crystal & space group & system & method & electron affinity [eV] \\
\hline
K$_{2}$MgGeS$_{4}$ & C2 & (100)-oriented surface, t$_{film}$ = 10.6 Å & DFT-r2SCAN & 3.08 \\
KNaPdSe$_{2}$ & Cmc2$_{1}$ & (110)-oriented surface, t$_{film}$ = 14.3 Å & BEEF-vdW & 3.91 \\
GaAl$_{2}$N$_{3}$ & Cc & (010)-oriented surface, t$_{film}$ = 9.4 Å & r2SCAN+rVV10+SOC & 3.17 \\
Pb$_{2}$Bi$_{2}$S$_{5}$ & P$\bar{3}$m1 & nanosheet, 1L & LAK & 4.90 \\